Calculated properties

formula & symmetry & case & functional & result \\
\hline
rhombohedral LaNaTe$_{2}$ & No. 166 & point defect H$_\text{i}$ & the study of a defect (r2SCAN, against HSE06's band edges) & defect's formation energy in mid-gap, under the growth that favours it 1.74 eV; formation energy of interstitial H⁺ at the valence-band top 0.85 eV \\
Mg2BiI & I-42d & interstitial H & the study of a defect (r2SCAN, against HSE06's band edges) & defect's formation energy in mid-gap, under the growth that favours it 1.17 eV; formation energy of interstitial H⁺ at the valence-band top, from H2 gas 0.42 eV \\
trigonal ZnHTe & No. 156 & point defect H$_\text{i}$ & the study of a defect (r2SCAN, against HSE06's band edges) & defect's formation energy in mid-gap, under the growth that favours it 1.05 eV \\
orthorhombic ZnCd$_{2}$S$_{3}$ & No. 36 & point defect H$_\text{i}$ & the study of a defect (r2SCAN+rVV10, against HSE06's band edges) & defect's formation energy in mid-gap, under the growth that favours it 1.58 eV \\
tetragonal BPSe$_{4}$ & No. 82 & point defect Be$_\text{B}$ & the study of a defect (r2SCAN+rVV10, against HSE06's band edges) & defect's formation energy in mid-gap, under the growth that favours it -0.01 eV \\
tetragonal GaRbO$_{2}$ & No. 122 & point defect N$_\text{O}$ & the study of a defect (r2SCAN, against HSE06's band edges) & defect's formation energy in mid-gap, under the growth that favours it 2.08 eV \\
chalcopyrite magnesium silicon arsenide & - & point defect Se$_\text{As}$ & the study of a defect (r2SCAN, against HSE06's band edges) & defect's formation energy in mid-gap, under the growth that favours it 1.21 eV \\
monoclinic Al$_{2}$TeS$_{2}$ & No. 9 & point defect P$_\text{S}$ & the study of a defect (r2SCAN+rVV10, against HSE06's band edges) & defect's formation energy in mid-gap, under the growth that favours it -0.11 eV \\
RbNaZnO2 & C2/c & interstitial H & the study of a defect (r2SCAN, against HSE06's band edges) & defect's formation energy in mid-gap, under the growth that favours it 0.62 eV; formation energy of interstitial H⁺ at the valence-band top, from H2 gas -1.09 eV \\
CdPbSb2As4P8 & Pnma & interstitial H & the study of a defect (r2SCAN, against HSE06's band edges) & defect's formation energy in mid-gap, under the growth that favours it 1.44 eV; formation energy of interstitial H⁺ at the valence-band top 0.94 eV \\
tetragonal ordered Mg$_{0.5}$Zn$_{0.5}$Te & No. 122 & point defect Sb$_\text{Te}$ & the study of a defect (r2SCAN+rVV10, against HSE06's band edges, with one trapped carrier's self-interaction removed) & defect's formation energy in mid-gap, under the growth that favours it 0.64 eV \\
orthorhombic PbCdAs$_{4}$P$_{10}$ & No. 62 & point defect H$_\text{i}$ & the study of a defect (r2SCAN, against HSE06's band edges) & defect's formation energy in mid-gap, under the growth that favours it 1.31 eV; formation energy of interstitial H⁺ at the valence-band top 0.33 eV \\
orthorhombic SnLuKO$_{4}$ & No. 26 & point defect H$_\text{i}$ & the study of a defect (r2SCAN+rVV10, against HSE06's band edges) & defect's formation energy in mid-gap, under the growth that favours it 0.34 eV \\
monoclinic ThLi$_{2}$Te$_{3}$ & No. 12 & point defect H$_\text{i}$ & the study of a defect (r2SCAN+rVV10, against HSE06's band edges) & defect's formation energy in mid-gap, under the growth that favours it 1.31 eV \\
tetragonal Be$_{3}$Te$_{2}$Br$_{2}$ & No. 122 & point defect Li$_\text{Be}$ & the study of a defect (r2SCAN+rVV10, against HSE06's band edges, with one trapped carrier's self-interaction removed) & defect's formation energy in mid-gap, under the growth that favours it 0.10 eV \\
monoclinic InCsS$_{3}$ & No. 14 & point defect H$_\text{i}$ & the study of a defect (r2SCAN+rVV10, against HSE06's band edges) & defect's formation energy in mid-gap, under the growth that favours it 0.69 eV \\
tetragonal caesium tetrachloropalladate(II) & No. 123 & point defect H$_\text{i}$ & the study of a defect (r2SCAN+rVV10, against HSE06's band edges) & defect's formation energy in mid-gap, under the growth that favours it 1.50 eV \\
orthorhombic KCsS$_{3}$ & No. 36 & point defect H$_\text{i}$ & the study of a defect (r2SCAN+rVV10, against HSE06's band edges) & defect's formation energy in mid-gap, under the growth that favours it 1.07 eV \\
monoclinic ordered Rb$_{0.25}$K$_{0.75}$Se & No. 5 & point defect H$_\text{i}$ & the study of a defect (r2SCAN+rVV10, against HSE06's band edges) & defect's formation energy in mid-gap, under the growth that favours it 0.78 eV \\
monoclinic palladous sulfate & No. 15 & point defect P$_\text{S}$ & the study of a defect (r2SCAN, against HSE06's band edges) & defect's formation energy in mid-gap, under the growth that favours it 0.63 eV \\
trigonal Zn$_{2}$SrP$_{2}$ & No. 164 & point defect H$_\text{i}$ & the study of a defect (r2SCAN, against HSE06's band edges) & defect's formation energy in mid-gap, under the growth that favours it 1.65 eV \\
tetragonal SrCsSb & No. 129 & point defect H$_\text{i}$ & the study of a defect (r2SCAN+rVV10, against HSE06's band edges) & defect's formation energy in mid-gap, under the growth that favours it 1.33 eV \\
Pt2O3Cl2 & I41 & N on O's site & the study of a defect (r2SCAN, against HSE06's band edges) & defect's formation energy in mid-gap, under the growth that favours it 3.09 eV; peak energy of the acceptor's emission 0.73 eV; defect's classical barrier to capture 0.35 eV \\
Ruddlesden-Popper Ba2SnO4 & I4/mmm & N on O's site & the study of a defect (r2SCAN, against HSE06's band edges) & defect's formation energy in mid-gap, under the growth that favours it 2.53 eV \\